Calculated properties

Crystal; Symmetry; Case; Functional; Remark; Result
gaseous Co(CO)2(NO)(SMe2)⁺; -; doublet, cation of: dicarbonyl(dimethyl sulfide)(nitrosyl)cobalt; ωB97X-D3(BJ); -; "maximum C-Co-N angle 113 degrees; smallest carbon–cobalt–sulfur angle 102 degrees; maximum C-Co-S angle 104 degrees; θ_N-Co-S 132 degrees"
As2Se3 in non-crystalline form; -; one N2 molecule, bottleneck geometry for a single cell: centre to nearest atom of the empty glass 2.2 Å, shortest guest–glass separation N···As 2.96 Å; PBE0-D3(BJ) on r2SCAN+rVV10 geometries; "not checked against measurements; a learned potential made the glass; a lower path may be missing"; "bottleneck energy of the easiest permeation path through the glass, relative to the permeant in vacuum 0.82 eV; ETS − E_min for diffusion (TS: highest point of the easiest path through the glass, min: lowest-energy site) 1.06 eV"
wurtzite GaN; P63mc; F on N's site next to a vacancy of Ga, in its lowest form at each charge; HSE06; "the spin is unsure; not checked against measurements"; "ΔE^f (q = +1, EF = Ev, hydrostatic, ΔV/V0 = -1.5%) 100 meV; ΔE^f (q = +1, EF = Ev, hydrostatic, ΔV/V0 = +1.5%) -116 meV; formation enthalpy change of the defect in charge state +1 with -2% equibiaxial strain in the (001) plane, Fermi energy at the valence-band edge 242 meV; formation enthalpy change of the defect in charge state +1 with +2% equibiaxial strain in the (001) plane, Fermi energy at the valence-band edge -226 meV; strain-induced shift in formation energy for the lowest-energy defect orientation, uniaxial stress along [100], -1% strain, q = +1, EF = E_VBM 65 meV; strain-induced shift in formation energy for the lowest-energy defect orientation, uniaxial stress along [100], +1% strain, q = +1, EF = E_VBM -29 meV"
single Ru adatom at a square-microfacet (A-type) step on Ru(0001) with W occupying every third site along its edge; -; -; RPBE; the added element's arrangement is assumed; adsorption energy difference between the foot of the step and the terrace (step minus terrace, negative if the step is favored) -1.148 eV
half-monolayer (2×1) phase of O in triply coordinated sites on Mo(110); -; "W atom (in Cl4W; bonded to 4 Cl, and to 2 O of the surface) of reacted WCl5 (split into Cl4W (on Mo and O) and Cl (on Mo)), adsorbed at an areal density of 0.89/nm²"; r2SCAN+rVV10; other products may be lower; "shortest W–Cl bond 2.28 Å; longest W-Cl bond distance 2.54 Å; shortest W–O bond length to the surface 1.97 Å; longest W–O(surf) bond length 2.11 Å; z coordinate relative to the highest non-hydrogen atom of the slab without adsorbate 1.5 Å"
(-111)-oriented monoclinic HfO2 after surface hydroxylation (2.3 × 10¹⁴ terminal and 2.3 × 10¹⁴ bridging OH groups/cm²); -; S atom (bonded to 3 F, and to O of the surface) of intact adsorbed SF4, adsorbed at an areal density of 0.76/nm²; r2SCAN+rVV10; "partly dissociated, with a bond stretched by over 18%; at best metastable, as a reacted form is lower"; "shortest S–F bond 1.55 Å; longest S-F bond distance 1.60 Å; adsorbate–surface S–O bond length 2.04 Å; z coordinate relative to the highest non-hydrogen atom of the slab without adsorbate 1.5 Å"
bare (0001) face of beta-Si3N4; -; "C atom (in C6H14NSi; bonded to H, N and 2 C; one of 2 alike) of reacted SiH3(NiPr2) (split into C6H14NSi (on N and Si), H (on Si) and 2 × H (on N)), adsorbed at an areal density of 0.67/nm²"; r2SCAN ΔSCF on r2SCAN+rVV10 geometries; "its lab check passed, but had no case like this; the surface is metastable, as it has a lower form; other products may be lower"; C 1s BE (vs. E_vac of the adsorbate-free surface, one-point calibration to experiment) 291.07 eV
RuO4 on Si(110) terminated by one H atom per surface Si atom; -; coverage 0.80 per nm², reacted: split into RuO3H (with H from the surface, on Si) and O (on Si), 1 Ru-O bond opened; HSE06-D3//r2SCAN+rVV10; "not checked against measurements; other products may be lower"; adsorption energy of the reacted state relative to the gas-phase molecule (negative if exothermic) -6.64 eV
a-In-Zn-O (cation ratio In:Zn = 2:1); -; "In atom (bonded to 6 O; 3.84 Å from the defect) at an O vacancy holding two H (charge 0; as two H on metals; the missing O was bonded to 3 In and 1 Zn; nearest metals In at 2.0 Å, In at 2.1 Å, In at 2.4 Å, Zn at 2.7 Å and In at 3.3 Å)"; r2SCAN; "not checked against measurements; a learned potential made the glass; with the core hole its sign may differ"; "In 1s BE shift (initial state only) vs. mean In BE of the defect-free film 0.45 eV; initial-state In 1s core-level shift (CLS) from the same atom's binding energy in the pristine structure 0.22 eV"
α-cristobalite SiO2(101) with 4.9 single silanols per nm²; -; band of the O-H stretch of hydrogen-bonded OH bonded to Si (one mode per cell) at the reacting site after the step O-HfCl(OH)2* + H2O → O-Hf(OH)3* + HCl (earlier: HfCl4 binds at O-H and loses Cl as HCl, then H2O replaces the grafted group's Cl with OH, releasing HCl (twice)), 1.6 nm² cell; PBEsol; "not checked against measurements; the product may have lower forms; rough, from few k-points"; integrated IR absorption intensity per cell, summed over both in-plane polarisations 1800 km/mol
cubic scandium oxide; -; nitrogen-on-oxygen substitution, total magnetic moment 1 μB for q = +4 and 2 μB for q = +3, metastable configuration at q = +3; r2SCAN; "it has rearranged away from the named sites; one charge is never the lowest (negative U); a lower electronic state was found; from an extrapolated curve; such barriers missed their lab check, and real ones can be far lower"; classical electron-capture energy barrier from the crossing of the configuration-coordinate curves, initial charge +4 0.19 eV
gas-phase oxidative-addition pathway from MoBr4 + CH4 to MoH(CH3)Br4; -; -; PW6B95-D3(BJ) on a saddle from the learned potential OrbMol-v2; "not checked against measurements; DFT didn't confirm this saddle"; transition-state electronic energy relative to the separated reactants, triplet path 328.2 kJ/mol
monoclinic InGaZnO4 (IGZO); P2/m; defect pair of a gallium vacancy and a silicon-on-gallium substitution, ordered cations, spin moment of 1 μB in the -1 charge state and 0 μB in the -2 charge state, with the -1 state in a metastable geometry; r2SCAN; "one charge is never the lowest (negative U); from an extrapolated curve; such barriers missed their lab check, and real ones can be far lower"; classical hole-capture energy barrier from the crossing of the configuration-coordinate curves, initial charge -2 0.07 eV
bare (010) face of beta-Ga2O3; -; "surface O atom (bonded to 4 Ga; 1.5 Å below the adsorbate-free surface's top heavy atom) beside reacted BCl3 (split into BCl2 (on Ga and O) and Cl (on Ga)), adsorbed at an areal density of 0.73/nm²"; r2SCAN+rVV10; "the surface is metastable, as it has a lower form; other products may be lower"; "shortest O–Ga bond 1.93 Å; longest O-Ga bond distance 2.21 Å"
Ti(0001) bearing 3.4 terrace Br per nm²; -; etch step *TiBr3 + *Br → TiBr4(g) (the Ti is an adatom, and takes Br from the terrace), A = 1.19 nm² per surface cell; r2SCAN+rVV10; "not checked against measurements; r2SCAN+rVV10's magnetism here may be an artefact; the initial surface has a lower form"; "reaction energy including product desorption 5.77 eV; reaction energy to the adsorbed products, before desorption -0.06 eV"
YAG (Y3Al5O12); Ia-3d; Pd on Y's site; DD-RSH-CAM; -; "shortest Pd–O bond length, q = +2 1.89 Å; distance of the Pd atom from the lattice site, charge +2 0.63 Å; shortest Pd–O bond length, q = +1 1.95 Å; distance of the Pd atom from the lattice site, charge +1 0.60 Å; shortest Pd–O bond length, q = 0 1.98 Å; distance of the Pd atom from the lattice site, charge 0 0.54 Å"
W; Im-3m; randomly placed Ni atoms on W sites, 12.0 per 100 lattice sites; r2SCAN on PBEsol geometries; -; "estimated relative weight of W states in the Fermi-level PDOS 77 %; estimated relative weight of Ni states in the Fermi-level PDOS 23 %"
Al3O3N in non-crystalline form; -; reaction Al-O + NH3 → Al-NH2 + H-O of one molecule with one Al-O bond, at one 1.98 Å bond picked as typical, with the attacked Al bonded to 3 O and 2 N, and the leaving O to 3 Al at angles of 88° and 123° to the bond, in the product; r2SCAN+rVV10; "a learned potential made the glass; other bonds change too"; "Bader charge on the attacked Al atom 2.46 e; QTAIM charge of the leaving O atom -1.50 e; Bader charge on the N atom of the molecule -1.73 e; net atomic charge of the transferred H from Bader analysis 0.60 e"
(01-12) surface of α-AlF3 at its pentacoordinate site; -; "ligand transfer F* + AlCl(CH3)2 → Cl* + AlF(CH3)2, which hands Cl to a top Al atom (originally bonded to 5 F; already with 2 Cl in place of as many F), A = 1.92 nm² per surface cell"; rev-vdW-DF2//r2SCAN+rVV10; "r2SCAN+rVV10 missed its lab check on barriers; a higher saddle may lie on the way; a lower path may exist; other bonds change too; the barrier may be largely the molecule's release from another site"; "reaction barrier with respect to the adsorbed reactant 1.88 eV; energy of the transition state relative to the isolated reactants -0.04 eV; reverse barrier from the adsorbed products 0.58 eV"
aqueous conversion of [Ge(C9H6NO)(OH)3] (trigonal bipyramidal, singlet, ligand bound by 1 phenolic O and 1 ring N) to [Ge(C9H6NO)(OH)3(H2O)] (octahedral, singlet, ligand bound by 1 phenolic O and 1 ring N); -; "balanced by liquid water; ligand, in any protonation state: 8-hydroxyquinolinate"; PBE0-D3(BJ)/SMD//B3LYP-D4 with no outer waters; not checked against measurements; ΔG°(25 °C) 20.5 kJ/mol
hexagonal germanium dioxide; -; defect pair of a fluorine-on-oxygen substitution and an aluminum-on-germanium substitution, in the q = 0 charge state; r2SCAN; such values missed their lab check; "initial-state O 1s core-level shift (CLS) in binding energy vs. pristine bulk, mean over 3 atoms 2.1 Å from the defect centre -1.03 eV; initial-state Ge 2p BE shift vs. pristine bulk (one atom, 2.6 Å from defect center) 0.91 eV; initial-state O 1s BE shift vs. pristine bulk (one atom, 3.0 Å from defect center) 0.51 eV; initial-state O 1s BE shift vs. pristine bulk (one atom, 3.1 Å from defect center) 0.10 eV; initial-state Ge 2p BE shift vs. pristine bulk (one atom, 3.2 Å from defect center) -0.34 eV; initial-state O 1s BE shift vs. pristine bulk (one atom, 3.4 Å from defect center) -0.13 eV"
amorphous In-Ga-Zn oxide (In:Ga:Zn = 4:1:1); -; "O atom (bonded to 2 In, 1 Ga and 1 Zn; 3.35 Å from the defect) at interstitial H (charge +1; as a hydroxyl; nearest metals Ga at 2.7 Å, Ga at 2.7 Å, In at 2.8 Å, In at 2.8 Å and In at 3.0 Å)"; HSE06 on r2SCAN geometries; "such values missed their lab check; a learned potential made the glass"; ¹⁷O C_Q 2.02 MHz
reaction Ti(N(CH3)2)3(Cp)* → Ti(N(CH3)2)3* + (Cp)* on Si-terminated C54-TiSi2(111) precovered with 7.7 CH3 per nm²; -; lateral cell area: 1.82 nm²; harmonic transition-state theory on r2SCAN+rVV10//rev-vdW-DF2; "the same calculation in rev-vdW-DF2 missed its lab check on clean surfaces' barriers; the surface itself rearranges; only an estimate, as no saddle converged; may be too fast, as any rise to the separated fragments isn't counted"; log10 of the reactive sticking probability at 300 °C, assuming no blocking by the layer -19.5
AlN(10-10), with one NH2 on each top Al and one H on each top N; -; band of the antisymmetric N-H stretch of NH2 bonded to Hf (2 modes per cell) at the reacting site after the step N-H* + N-Hf(NH2)3* → (N)2Hf(NH2)2* + NH3 (earlier: HfCl4 binds at N-H and loses Cl as HCl, then NH3 replaces the grafted group's Cl with NH2, releasing HCl (three times)), 0.9 nm² cell; PBEsol; the product may have lower forms; mean length of the bonds involved in the stretch 1.024 Å
Be diffusion along the Σ11 (113)[1-10] symmetric tilt grain boundary in fcc Rh; -; -; r2SCAN; this method missed its lab check; "relative energy of substitutional Be, referenced to the most stable Be state there 0.04 eV; energy of the Be–vacancy pair on the Rh lattice sites above the Be ground-state configuration there 1.56 eV; relative stability of the Be interstitial/interstitialcy (energy above the lowest-energy Be state there) 0.00 eV"
gas-phase abstraction from RuOF4 by GeH3 to form RuOF3 and GeH3F; -; -; r2SCAN-D4 on a saddle from the learned potential OrbMol-v2; "not checked against measurements; DFT didn't confirm this saddle"; electronic energy of the doublet transition state relative to the separated reactants -204.7 kJ/mol
a-InGaZnO (In:Ga:Zn = 3:2:1); -; "In atom (bonded to 5 O; 3.34 Å from the defect) at an O vacancy with two H 2.1 and 4.1 Å away (charge +2; as one H on metal and a hydroxyl; the missing O was bonded to 1 In and 2 Ga; the metals nearest to the vacant site are Ga at 2.4 Å, In at 2.5 Å, Ga at 2.6 Å, In at 3.2 Å and In at 3.3 Å)"; LAK on r2SCAN geometries; "such values missed their lab check, which had only other elements; a learned potential made the glass"; ¹¹⁵In nuclear quadrupole coupling constant (C_Q) -202 MHz
monoclinic ZrO2; P21/c; F on O's site next to Y on Zr's site, charge 0, on the O site with 3 Zr at 2.05 to 2.16 Å, atom: O with 2 Zr at 2.00 to 2.11 Å and 1 Y at 2.16 Å, 2.2 Å from the defect; r2SCAN; -; "O Bader charge q (ground state) -1.32 e; defect-induced change in the Bader charge on oxygen -0.02 e"
amorphous In-Ga-Zn oxide (In:Ga:Zn = 2:1:3); -; "In atom (bonded to 6 O; 3.62 Å from the defect) at interstitial H (charge -1; as a hydroxyl; nearest metals In at 2.3 Å, In at 2.5 Å, Zn at 2.5 Å, Zn at 2.6 Å and Zn at 2.7 Å)"; LAK on r2SCAN geometries; "such values missed their lab check, which had only other elements; a learned potential made the glass; metals trap two of the electrons, and in HSE06 such forms are almost never as stable as charge +1"; ¹¹⁵In nuclear quadrupole coupling constant (C_Q) 176 MHz
a-InGaZnO (In:Ga:Zn = 2:3:1); -; "O atom (bonded to 1 In and 2 Ga; 3.37 Å from the defect) at interstitial H (charge -1; as H on metal; nearest metals Ga at 1.9 Å, In at 1.9 Å, Ga at 3.0 Å, Ga at 3.2 Å and Ga at 3.3 Å)"; r2SCAN; "not checked against measurements; a learned potential made the glass; usually not the lowest form at this charge; without the cell's charged background, about 0.2 eV higher per unit of positive charge; with the core hole its sign may differ"; "O 1s BE shift (initial state only) vs. mean O BE of the defect-free film 0.49 eV; initial-state O 1s core-level shift (CLS) from the same atom's binding energy in the pristine structure -0.01 eV"
carbon-doped cubic BN (space group F-43m), 6.25% N-site substitution, 5.3×10²¹ cm⁻³; -; periodic dopants in the neutral charge state, lattice vectors of the r2SCAN-relaxed undoped host, spin-orbit effects omitted; LAK on r2SCAN geometries; not checked against measurements; "unfolded-band spectral weight at kF 65 %; fraction of the band's weight on carbon at the Fermi surface 18 %; host band weight on the substitution site before doping (at the Fermi surface) 5.1 %"
a-Ga-Zn-O (cation ratio Ga:Zn = 5:1); -; "11 non-hydroxyl O atoms (those within 4 Å of the defect) at interstitial H (charge -1; as a hydroxyl; nearest metals Ga at 2.4 Å, Ga at 2.5 Å, Ga at 2.6 Å, Ga at 3.1 Å and Ga at 3.2 Å)"; r2SCAN; "not checked against measurements; a learned potential made the glass; metals trap two of the electrons; includes a lasting rearrangement of the glass; without the cell's charged background, about 0.2 eV higher per unit of positive charge"; mean O 1s ΔBE (initial state, same atoms, defective minus defect-free) 0.11 eV